Calculated properties

NiPdSi4 (space group P4/mmm)
functional: r2SCAN+rVV10
volume: 14.4 Å³/atom

Sr3ZnO4 (space group I-42m)
functional: HSE06
calculated smallest direct gap: 3.774 eV

Mg2Y3Al (space group P-3m1)
functional: PBEsol
volume: 25.0 Å³/atom

BaSrLa2Zn4Si4 (space group C2/m)
functional: LDA
remark: doubtful: it includes the strain energy of another functional's geometry
energy of mixing from BaLaZn2Si2 and SrLaZn2Si2 in the P-3m1 structure: 4.780 meV/atom

InGaAlP2As (space group Cm)
functional: SevenNet-l3i5+D3(BJ) (machine-learned potential)
bulk modulus: 68 GPa

Ag4Al (space group Immm)
functional: r2SCAN
lattice constant a: 2.912 Å
lattice constant b: 3.949 Å
lattice constant c: 14.61 Å
density: 9.061 g/cm³
mean distance to the nearest neighbour: 2.836 Å
shortest distance from Al to its first shell of neighbours: 2.826 Å

RuPdGe2 (space group P4/mmm)
functional: MACE-MPA-0 (machine-learned potential)
bulk modulus: 153 GPa

MgZnSi2P4 (space group I-4)
functional: PBEsol
elastic Debye temperature: 470.8 K